First-principles data

1. Rb3TiCl6 in P-1, no. 2: HSE06 theoretical E_gap 2.83 eV
2. Ce(OH)2F in P21/m, no. 11: r2SCAN+U average Ce Bader charge 2.28 e, average O Bader charge -1.28 e, average H Bader charge 0.55 e, average F Bader charge -0.82 e
3. Rb3CoO4 in Imm2, no. 44: r2SCAN+U Rb 4p orbital occupancy per atom 5.9, mean energy of the filled rubidium 4p states measured from the valence band edge -10.55 eV, Co 3d orbital occupancy per atom 6.8, mean energy of the filled cobalt 3d states measured from the valence band edge -4.22 eV, O 2p orbital occupancy per atom 5.0, mean energy of the filled oxygen 2p states measured from the valence band edge -2.54 eV
4. Rh5Al in Cmmm, no. 65: r2SCAN average Rh Bader charge -0.41 e, average Al Bader charge 2.05 e